* amorphous In-Ga-Zn oxide (In:Ga:Zn = 1:1:2), O atom (bonded to 2 Ga and 2 Zn; 3.44 Å from the defect) at interstitial H (charge -1; as a hydroxyl; nearest metals Zn at 2.3 Å, Zn at 2.3 Å, Ga at 2.5 Å, Ga at 2.8 Å and In at 3.0 Å): HSE06 on r2SCAN geometries (remark: such values missed their lab check; a learned potential made the glass; metals trap two of the electrons, and in HSE06 such forms are almost never as stable as charge +1) quadrupole coupling C_Q of ¹⁷O 3.12 MHz
* fluorite CaF₂, hydrogen interstitial defect (Hᵢ), at the lowest point of the migration energy curve: r²SCAN (remark: a rival form or path lies close; not checked against measurements) relaxation volume (charge -1, Fermi level at the valence band top) 7.9 Å³, relaxation volume (charge -1, Fermi level at the conduction band bottom) -2.9 Å³
* Ru(0001) slab, initially bare, with F surface coverage of 1.3 atoms per square nanometre, reaction 1/2 F2(g) → F(surface), 0.76 nm² slab cell: r2SCAN+rVV10 (remark: this method missed its lab check) mean reaction energy (from zero up to this coverage) -3.35 eV
* fluorine-doped P6₃mc ZnO with 1.39% substitution on the oxygen sublattice (5.9×10²⁰ dopant atoms/cm³), regularly spaced neutral dopants, constrained to the pristine r2SCAN cell, no SO coupling: r²SCAN (remark: not checked against measurements) band velocity relative to the undoped band's (corrected for the array's band folding, at the Fermi surface) 0.99, spectral weight kept by the unfolded band (at the Fermi surface) 99 %, share of the band on F (at the Fermi surface) 0.5 %, share of the band on the replaced atom before doping (at the Fermi surface) 0.8 %